DFT results

crystal & system & functional & remark & result \\
\hline
(0001) face of hexagonal-phase La2O3 after hydroxylation, with OH at an areal density of 10.0 nm⁻² & Si atom (in Cl5Si2; bonded to 2 Cl and Si, and to O of the surface) of the adsorbed product of the step O-H* + Si2Cl6 → O-Si(SiCl3)Cl2* + HCl (SiCl3 = trichlorosilyl), coverage 0.83 per nm² & r2SCAN+rVV10 & one of several forms of this termination; the surface is metastable, as it has a lower form; the product may have lower forms & shortest bond length Si-Cl 2.09 Å; longest bond length Si-Cl 2.10 Å; bond length Si-Si 2.35 Å; bond length Si-O (to the surface) 1.59 Å; height above the adsorbate-free surface's top heavy atom 1.4 Å \\
beta-Si3N4 (0001) (clean surface) & Si atom (in Cl3Si; bonded to 3 Cl, and to Si of the surface) of the adsorbed product of the step SiCl3* → SiCl2* + Cl* (earlier: Si2Cl6 dissociates at its bond to SiCl3; SiCl3 = trichlorosilyl), coverage 0.67 per nm² & r2SCAN+rVV10 & the surface is metastable, as it has a lower form; the product may have lower forms & shortest bond length Si-Cl 2.03 Å; longest bond length Si-Cl 2.09 Å; bond length Si-Si (to the surface) 2.37 Å; height above the adsorbate-free surface's top heavy atom 1.8 Å \\